Calculated properties

At the scalar-relativistic r²SCAN level, an isolated pair of neutral H and Sc atoms (lowest electronic state found, relative to the separate atoms) (remark: not checked against measurements) shows an interatomic potential energy U(r) at r = 0.25 Å of 362.8 eV, an interatomic potential energy U(r) at r = 0.3 Å of 252.7 eV, an interatomic potential energy U(r) at r = 0.35 Å of 179.4 eV, an interatomic potential energy U(r) at r = 0.4 Å of 129.3 eV, an interatomic potential energy U(r) at r = 0.45 Å of 94.40 eV and an interatomic potential energy U(r) at r = 0.5 Å of 69.88 eV.

According to scalar-relativistic LDA, an isolated system of one neutral krypton atom and one neutral rubidium atom (most stable electronic state found, E = 0 for the dissociated atoms) (remark: not checked against measurements) has an interatomic potential energy U(r) at r = 2.2 Å of 3.539 eV, an interatomic potential energy U(r) at r = 2.4 Å of 1.720 eV, an interatomic potential energy U(r) at r = 2.6 Å of 0.797 eV, an interatomic potential energy U(r) at r = 2.8 Å of 0.342 eV, an interatomic potential energy U(r) at r = 3 Å of 0.126 eV and an interatomic potential energy U(r) at r = 3.25 Å of 0.012 eV.

According to scalar-relativistic CCSD(T), an isolated system of one neutral bromine atom and one neutral rhenium atom (most stable electronic state found, E = 0 for the dissociated atoms) (remark: not checked against measurements; lacks spin-orbit coupling, which matters here) has an interatomic potential energy U(r) at r = 1.8 Å of 3.448 eV and an interatomic potential energy U(r) at r = 2 Å of -0.692 eV.

According to scalar-relativistic PBE0, an isolated system of one neutral vanadium atom and one neutral niobium atom (most stable electronic state found, E = 0 for the dissociated atoms) (remark: not checked against measurements) has an interatomic potential energy U(r) at r = 0.6 Å of 897.4 eV, an interatomic potential energy U(r) at r = 0.7 Å of 522.9 eV, an interatomic potential energy U(r) at r = 0.8 Å of 297.3 eV, an interatomic potential energy U(r) at r = 0.9 Å of 170.5 eV, an interatomic potential energy U(r) at r = 1 Å of 99.25 eV and an interatomic potential energy U(r) at r = 1.1 Å of 57.77 eV.

According to scalar-relativistic ωB97M-V, an isolated system of one neutral titanium atom and one neutral krypton atom (most stable electronic state found, E = 0 for the dissociated atoms) (remark: not checked against measurements) has an interatomic potential energy U(r) at r = 1.2 Å of 60.28 eV, an interatomic potential energy U(r) at r = 1.3 Å of 41.40 eV, an interatomic potential energy U(r) at r = 1.4 Å of 28.73 eV, an interatomic potential energy U(r) at r = 1.5 Å of 19.93 eV, an interatomic potential energy U(r) at r = 1.6 Å of 13.83 eV and an interatomic potential energy U(r) at r = 1.8 Å of 6.643 eV.

At the scalar-relativistic CCSD(T) level, an isolated system of one neutral nitrogen atom and one neutral iodine atom (most stable electronic state found, E = 0 for the dissociated atoms) (remark: not checked against measurements) shows an interatomic potential energy U(r) at r = 0.2 Å of 6940.8 eV, an interatomic potential energy U(r) at r = 0.25 Å of 4290.5 eV, an interatomic potential energy U(r) at r = 0.3 Å of 2825.6 eV, an interatomic potential energy U(r) at r = 0.45 Å of 1052.8 eV, an interatomic potential energy U(r) at r = 0.5 Å of 782.2 eV and an interatomic potential energy U(r) at r = 0.6 Å of 446.1 eV.

At the scalar-relativistic Hartree-Fock level, an isolated system of one neutral aluminum atom and one neutral scandium atom (most stable electronic state found, E = 0 for the dissociated atoms) (remark: not checked against measurements) shows an interatomic potential energy U(r) at r = 1 Å of 78.23 eV, an interatomic potential energy U(r) at r = 1.1 Å of 52.30 eV, an interatomic potential energy U(r) at r = 1.2 Å of 35.19 eV, an interatomic potential energy U(r) at r = 1.3 Å of 24.10 eV, an interatomic potential energy U(r) at r = 1.4 Å of 17.00 eV and an interatomic potential energy U(r) at r = 1.5 Å of 12.40 eV.

At the scalar-relativistic ωB97M-V level, an isolated pair of neutral Co and Sb atoms (lowest electronic state found, relative to the separate atoms) (remark: not checked against measurements) shows an interatomic potential energy U(r) at r = 2.2 Å of -1.052 eV.

At the scalar-relativistic PBE0 level, an isolated system of one neutral germanium atom and one neutral yttrium atom (most stable electronic state found, E = 0 for the dissociated atoms) (remark: not checked against measurements) shows an interatomic potential energy U(r) at r = 1.3 Å of 42.96 eV, an interatomic potential energy U(r) at r = 1.4 Å of 28.05 eV, an interatomic potential energy U(r) at r = 1.5 Å of 18.13 eV, an interatomic potential energy U(r) at r = 1.6 Å of 11.49 eV, an interatomic potential energy U(r) at r = 1.8 Å of 3.889 eV and an interatomic potential energy U(r) at r = 2 Å of 0.271 eV.

At the scalar-relativistic LDA level, an isolated neutral Ne–Ne atom pair (most stable electronic state found, E = 0 for the dissociated atoms) (remark: the same calculation in r2SCAN missed its lab check on noble gases' repulsion below 80 eV) shows an interatomic potential energy U(r) at r = 0.35 Å of 728.0 eV, an interatomic potential energy U(r) at r = 0.4 Å of 510.4 eV, an interatomic potential energy U(r) at r = 0.45 Å of 365.0 eV, an interatomic potential energy U(r) at r = 0.5 Å of 266.3 eV, an interatomic potential energy U(r) at r = 0.6 Å of 150.7 eV and an interatomic potential energy U(r) at r = 0.7 Å of 93.53 eV.

At the scalar-relativistic PBE0 level, an isolated system of one neutral sodium atom and one neutral phosphorus atom (most stable electronic state found, E = 0 for the dissociated atoms) (remark: not checked against measurements) shows an interatomic potential energy U(r) at r = 0.35 Å of 1089.0 eV, an interatomic potential energy U(r) at r = 0.4 Å of 793.9 eV, an interatomic potential energy U(r) at r = 0.45 Å of 604.0 eV, an interatomic potential energy U(r) at r = 0.5 Å of 475.4 eV, an interatomic potential energy U(r) at r = 0.6 Å of 278.2 eV and an interatomic potential energy U(r) at r = 0.7 Å of 160.9 eV.

According to scalar-relativistic ωB97M-V, an isolated pair of neutral Cl and Pd atoms (lowest electronic state found, relative to the separate atoms) (remark: not checked against measurements) has an interatomic potential energy U(r) at r = 0.25 Å of 8338.7 eV, an interatomic potential energy U(r) at r = 0.3 Å of 5543.8 eV, an interatomic potential energy U(r) at r = 0.35 Å of 3837.6 eV, an interatomic potential energy U(r) at r = 0.4 Å of 2672.8 eV, an interatomic potential energy U(r) at r = 0.45 Å of 1916.3 eV and an interatomic potential energy U(r) at r = 0.5 Å of 1412.0 eV.